Formula	System	Method	Remark	Change in vacuum level on adsorption (after minus before) [eV]
bare bixbyite In2O3(111)	intact adsorbed acetic acid, coverage 0.56 per nm²	r²SCAN on r²SCAN+rVV10 geometries	at best metastable, as a reacted form is lower	0.20
hydroxylated w-ZnO(0001) with a bridging OH coverage of 5.6 nm⁻²	adsorbed product of the step O-H* + SnBr4 → O-SnBr3* + HBr, at a coverage of 0.92/nm²	r²SCAN on r²SCAN+rVV10 geometries	the slab has an unscreened polarization field; the product may have lower forms	1.87
fluorinated (001) surface of monoclinic HfO2 with a bridging F coverage of 7.6 nm⁻²	adsorbed atomic O, at a coverage of 0.95/nm²	r²SCAN on r²SCAN+rVV10 geometries	one of several forms of this termination; the surface is metastable, as it has a lower form	0.02
fluorinated (101) surface of anatase TiO2 carrying 5.2 terminal (singly bonded) and 5.2 bridging F per nm²	intact adsorbed EtOH, at a coverage of 0.86/nm²	r²SCAN on r²SCAN+rVV10 geometries	-	-0.97
GaAs(110) surface with every topmost Ga capped by one OH and every topmost As by one H	adsorbed product of the step O-H* + SiH3(NiPr2) → O-SiH3* + HNiPr2, at a coverage of 0.74/nm²	r²SCAN on r²SCAN+rVV10 geometries	the surface is metastable, as it has a lower form; the product may have lower forms	0.08
hydroxylated monoclinic ZrO2(-111), with 4.5 bridging OH per nm²	intact adsorbed HBr, coverage 0.75 per nm²	r²SCAN on r²SCAN+rVV10 geometries	at best metastable, as a reacted form is lower	-0.19
clean In0.5Ga0.5As(110) slab	reacted HCl (split into Cl (on In) and H (on As)), at a coverage of 0.69/nm²	r²SCAN on r²SCAN+rVV10 geometries	the alloy is an ordered stand-in; other products may be lower	0.32